| crystal | symmetry | system | functional | result |
|---|---|---|---|---|
| hexagonal GaAlP2 | P63mc | carriers: holes | PBEsol, with HSE06's band energies | hole mobility from full matrix elements, along the best axis 160 cm²/(V s); hole mobility in the basal plane, where the crystal is tetragonal, trigonal or hexagonal 160 cm²/(V s); hole mobility along c, where the crystal is tetragonal, trigonal or hexagonal 110 cm²/(V s); weighted hole mobility, the mobility times the density-of-states mass to the power 3/2 100 cm²/(V s); momentum relaxation time of holes 70 fs; size of the Seebeck coefficient with 10¹⁸ holes per cm³, by that model 440 μV/K |
| LiAl3SiSb2 | P3m1 | carriers: holes | PBEsol, with HSE06's band energies | hole mobility from full matrix elements, along the best axis 760 cm²/(V s); hole mobility in the basal plane, where the crystal is tetragonal, trigonal or hexagonal 760 cm²/(V s); hole mobility along c, where the crystal is tetragonal, trigonal or hexagonal 350 cm²/(V s); weighted hole mobility 140 cm²/(V s); momentum relaxation time of holes 130 fs; size of the Seebeck coefficient with 10¹⁸ holes per cm³, by that model 340 μV/K |
| cubic VCoSi | F-43m | carriers: holes | PBEsol, with HSE06's band energies | hole mobility from full matrix elements, along the best axis 58 cm²/(V s); weighted hole mobility, the mobility times the density-of-states mass to the power 3/2 520 cm²/(V s); momentum relaxation time of holes 46 fs; size of the Seebeck coefficient with 10¹⁸ holes per cm³, by that model 650 μV/K; acoustic phonons' share of the holes' resistance, to the nearest 5% 20 %; holes' density-of-states mass on HSE06's bands 4.31 mₑ |
| trigonal Ga4TeSe3 | P3m1 | carriers: holes | PBEsol, with HSE06's band energies | hole mobility from full matrix elements, along the best axis 210 cm²/(V s); hole mobility in the basal plane 210 cm²/(V s); hole mobility along c, where the crystal is tetragonal, trigonal or hexagonal 1 cm²/(V s); weighted hole mobility, the mobility times the density-of-states mass to the power 3/2 68 cm²/(V s); momentum relaxation time of holes 24 fs; size of the Seebeck coefficient with 10¹⁸ holes per cm³, by that model 370 μV/K |
| chalcopyrite BeSiAs2 | - | carriers: holes | PBEsol, with HSE06's band energies | hole mobility from full matrix elements, along the best axis 650 cm²/(V s); hole mobility in the basal plane, where the crystal is tetragonal, trigonal or hexagonal 650 cm²/(V s); hole mobility along c, where the crystal is tetragonal, trigonal or hexagonal 630 cm²/(V s); weighted hole mobility, the mobility times the density-of-states mass to the power 3/2 300 cm²/(V s); momentum relaxation time of holes 150 fs; size of the Seebeck coefficient with 10¹⁸ holes per cm³, by that model 380 μV/K |
| trigonal SrZnOTe | P3m1 | carriers: holes | PBEsol, with HSE06's band energies | hole mobility from full matrix elements, along the best axis 97 cm²/(V s); hole mobility in the basal plane, where the crystal is tetragonal, trigonal or hexagonal 97 cm²/(V s); hole mobility along c, where the crystal is tetragonal, trigonal or hexagonal 13 cm²/(V s); weighted hole mobility, the mobility times the density-of-states mass to the power 3/2 23 cm²/(V s); momentum relaxation time of holes 13 fs; size of the Seebeck coefficient with 10¹⁸ holes per cm³, by that model 370 μV/K |
| Li2BaSiSe4 | I-42m | carriers: holes | PBEsol, with HSE06's band energies | hole mobility from full matrix elements, along the best axis 37 cm²/(V s); hole mobility in the basal plane, where the crystal is tetragonal, trigonal or hexagonal 37 cm²/(V s); hole mobility along c, where the crystal is tetragonal, trigonal or hexagonal 26 cm²/(V s); weighted hole mobility, the mobility times the density-of-states mass to the power 3/2 21 cm²/(V s); momentum relaxation time of holes 14 fs; size of the Seebeck coefficient with 10¹⁸ holes per cm³, by that model 420 μV/K |
| hexagonal WMoTe2Se2 | P-6m2 | carriers: holes | PBEsol, with HSE06's band energies | hole mobility from full matrix elements, along the best axis 42 cm²/(V s); hole mobility in the basal plane 42 cm²/(V s); hole mobility along c, where the crystal is tetragonal, trigonal or hexagonal 7 cm²/(V s); weighted hole mobility, the mobility times the density-of-states mass to the power 3/2 170 cm²/(V s); momentum relaxation time of holes 18 fs; size of the Seebeck coefficient with 10¹⁸ holes per cm³, by that model 610 μV/K |
| hexagonal WSeS (tungsten sulfoselenide) | P63mc | carriers: holes | PBEsol, with HSE06's band energies | hole mobility from full matrix elements, along the best axis 820 cm²/(V s); hole mobility in the basal plane 820 cm²/(V s); hole mobility along c, where the crystal is tetragonal, trigonal or hexagonal 340 cm²/(V s); weighted hole mobility, the mobility times the density-of-states mass to the power 3/2 310 cm²/(V s); momentum relaxation time of holes 230 fs; size of the Seebeck coefficient with 10¹⁸ holes per cm³, by that model 390 μV/K |
| zinc-blende AlP | F-43m | carriers: holes | PBEsol, with HSE06's band energies | hole mobility from full matrix elements, along the best axis 100 cm²/(V s); weighted hole mobility, the mobility times the density-of-states mass to the power 3/2 210 cm²/(V s); momentum relaxation time of holes 41 fs; size of the Seebeck coefficient with 10¹⁸ holes per cm³, by that model 510 μV/K; acoustic phonons' share of the holes' resistance, to the nearest 5% 35 %; holes' density-of-states mass on HSE06's bands 1.57 mₑ |
| Rb3KAu3Br | R-3m | carriers: holes | PBEsol, with HSE06's band energies | hole mobility from full matrix elements, along the best axis 110 cm²/(V s); hole mobility in the basal plane, where the crystal is tetragonal, trigonal or hexagonal 100 cm²/(V s); hole mobility along c, where the crystal is tetragonal, trigonal or hexagonal 110 cm²/(V s); weighted hole mobility, the mobility times the density-of-states mass to the power 3/2 11 cm²/(V s); momentum relaxation time of holes 14 fs; size of the Seebeck coefficient with 10¹⁸ holes per cm³, by that model 310 μV/K |
| WMoSe4 | P-6m2 | carriers: holes | PBEsol, with HSE06's band energies | hole mobility from full matrix elements, along the best axis 480 cm²/(V s); hole mobility in the basal plane 480 cm²/(V s); hole mobility along c, where the crystal is tetragonal, trigonal or hexagonal 190 cm²/(V s); weighted hole mobility, the mobility times the density-of-states mass to the power 3/2 250 cm²/(V s); momentum relaxation time of holes 160 fs; size of the Seebeck coefficient with 10¹⁸ holes per cm³, by that model 410 μV/K |